Computed values

Q: What does r2SCAN+rVV10 give for the reaction BCl* → B* + Cl* (decomposition of an adsorbed fragment; the group's Cl moves to a surface Si atom that is two bonds from its site) bridging the two atoms of one dimer (Si and Si) on otherwise clean Si0.5Ge0.5(001)-(2×1) strained to the Si lattice constant (−2.0%) (2.36 nm² slab cell) (remark: not checked against measurements; one random arrangement of the alloy)?
A: The reaction energy (negative = exothermic) is 0.45 eV.

Q: What does optB88-vdW//rev-vdW-DF2 give for the reaction BF* + H* → HF* + B* on Pt(111) (remark: not checked against measurements)?
A: The energy change of the surface reaction, each species adsorbed on its own is 2.21 eV.

Task: estimate the rev-vdW-DF2//r2SCAN+rVV10 result for the reaction C2H2(g) → C2H2* (addition to dangling bonds; one C atom bonds to each site) at two neighbouring rebonded atoms at a step's foot (bare Si and bare Si) on clean Si(001)-(2×1) with rebonded SB steps (4.73 nm² slab cell) (remark: not checked against measurements; a structure isn't fully relaxed; its electronic state is in doubt; the steps were kept buckled, though a level form with spins is lower in some methods).
Answer: reaction energy from separated reactants to product -2.98 eV

Task: estimate the r2SCAN+rVV10 result for the reaction N2H4(g) + H* → N2H3* + H2(g) (exchange with a surface group; the molecule's H atom bonds to the surface group's H atom, and the rest of the molecule stays on the surface) at a surface Ga atom on otherwise clean GaN(10-10) surface (1.32 nm² slab cell) (remark: not checked against measurements).
Answer: E_rxn (separated products vs. separated reactants) -0.55 eV, ΔE_rxn from the separated reactants to the separated products, at the most favourable site found -1.22 eV, energy change from separated reactants to products still adsorbed on the surface -0.75 eV and energy cost of desorbing the gaseous product from the surface 0.20 eV

Q: What does RPBE//rev-vdW-DF2 give for the conversion of Ir(C2H4)* to C2H4* and Ir* on the nitrogen-covered (5.8 atoms/nm²) (111) face of iridium (simulation cell of 1.03 nm² in the surface plane) (remark: this method puts whole depositions too far uphill)?
A: The energy change of the surface reaction, each species adsorbed on its own is 1.04 eV.

Q: What does rev-vdW-DF2 give for the reaction Co(CH2CHCH2)(CO)3* + O* → Co(CH2CHCH)(CO)3* + OH* on Co(0001) (remark: this method puts whole depositions too far uphill; a ligand is bound by another atom than usual)?
A: The energy change of the surface reaction, each species adsorbed on its own is -0.11 eV.

Q: What does optB88-vdW//rev-vdW-DF2 give for the reaction Si3H8* → SiH3SiHSiH3* + H* on Si-terminated tetragonal MoSi2(112) precovered with 6.5 Br per nm² (1.24 nm² cell) (remark: not checked against measurements; the surface itself rearranges; the layer rearranges into a higher form than its reference, and a lower one may exist; the layer has a lower arrangement that the search missed)?
A: The energy change of the surface reaction, each species adsorbed on its own is 0.08 eV.

Q: What does HSE06-D3(BJ)//r2SCAN+rVV10 give for the reaction O-H* + InMe3 → O-InMe2* + CH4 (first ligand exchange) on hydroxylated wurtzite-structure ZnO(10-10) slab with 3.0 on-top OH, 3.0 bridging OH and 3.0 H2O per nm² (1.34 nm² slab cell) (remark: not checked against measurements)?
A: The E_rxn (separated products vs. separated reactants) is -2.06 eV, the energy change from separated reactants to products still adsorbed on the surface is -2.29 eV and the energy cost of desorbing the gaseous product from the surface is 0.23 eV.

Q: What does HSE06-D3(BJ)//r2SCAN+rVV10 give for the etch step (*F)(*NH)AlF2 → the surface without it + AlF3(g) (AlF3 leaving; once the site has reacted with 3 HF) on bare AlN(10-10) (0.93 nm² cell) (remark: not checked against measurements; the initial surface has a lower form)?
A: The reaction energy ΔE with the products at infinite separation is 2.90 eV.

Task: estimate the optB88-vdW//rev-vdW-DF2 result for the reaction Al(CH3)3* → Al(CH3)2* + CH3* on Al/Sc-terminated Al3Sc(111) precovered with 2.5 (MeCp) per nm² (simulation cell of 2.03 nm² in the surface plane) (remark: this method puts whole depositions too far uphill; the surface itself rearranges; may include a further rebuilding of the surface).
Answer: energy change of the surface reaction, each species adsorbed on its own 0.04 eV

Q: What does RPBE//rev-vdW-DF2 give for the reaction SiH4* → SiH3* + H* on Si-terminated PtSi(011) (axes b < a < c) precovered with 3.8 CH2CHCH2 per nm² (simulation cell of 1.58 nm² in the surface plane) (remark: not checked against measurements)?
A: The energy change of the surface reaction, each species adsorbed on its own is -0.75 eV.

Q: What does RPBE//rev-vdW-DF2 give for SiHF* → SiH* + F* on Si-terminated HfSi(210) (b < c < a) (remark: not checked against measurements)?
A: The energy change of the surface reaction, each species adsorbed on its own is -0.28 eV.

Q: What does r2SCAN+rVV10//rev-vdW-DF2 give for the decomposition of CH2CHCCH* into CH2CHCC* and H* over Si/Ti-terminated TiSi2(131) in the C54 phase (lattice constants ordered a < b < c) (remark: not checked against measurements)?
A: The energy change of the surface reaction, each species adsorbed on its own is 0.35 eV.

Task: estimate the rev-vdW-DF2//r2SCAN+rVV10 result for the etch step (*Ge)(*GeF)2GeF + H(g) → (*GeF)2GeHF + *Ge• (H• breaking the Ge-Ge back bond) on Ge(110), with one F on each top Ge atom (1.36 nm² cell) (remark: not checked against measurements).
Answer: reaction energy relative to the separated reactants -1.52 eV

Q: What does optB88-vdW//rev-vdW-DF2 give for scission of surface-bound SiCl2CH3 into surface-bound CH3 and SiCl2 on the Co/Si termination of CoSi2(110) (remark: not checked against measurements)?
A: The energy change of the surface reaction, each species adsorbed on its own is 0.30 eV.

Task: estimate the rev-vdW-DF2 result for the reaction Ta(NH2)Cp2* → Ta(NH2)(Cp)* + (Cp)* on N-terminated ε-TaN(10-11) (remark: this method puts whole depositions too far uphill).
Answer: energy change of the surface reaction, each species adsorbed on its own -1.03 eV